Simulation summary

V2WO8 [P1], Cm configuration, 50% heteroatomic pairs; r²SCANh (remark: doubtful: it includes the strain energy of another functional's geometry); E_rel (reference: Cm ordering, 20% unlike pairs): 34.81 meV per atom